Simulation summary

[r2SCAN meta-GGA] La3PrZr4O14 [R-3m]: energy of formation = -3.78 eV per atom
[r2SCAN+rVV10] Ca3TeS2 [P-3m1, No. 164]: bulk modulus = 54 GPa
[HSE06 hybrid DFT] NiHg2TeO6 [R-3, No. 148]: theoretical least direct gap = 1.83 eV, theoretical band gap with spin-orbit coupling = 1.76 eV
[r2SCAN+U+rVV10] α-CrTl4I6: electron mass (in the ab plane) = 1.3 m_e, electron mass (along c) = 0.56 m_e